Simulation summary

According to rev-vdW-DF2, CHC(O)CFO adsorbed on Cu(111) has a closest C(ads)–Cu(surf) contact of 2.03 angstrom, a closest O(ads)–Cu(surf) contact of 1.97 angstrom, an intramolecular C–H bond length of the adsorbed species of 1.10 angstrom, a largest C-C bond length inside the adsorbate of 1.52 angstrom, a longest carbon-oxygen bond length in the adsorbate of 1.28 angstrom and an intramolecular C–F bond length of the adsorbed species of 1.35 angstrom.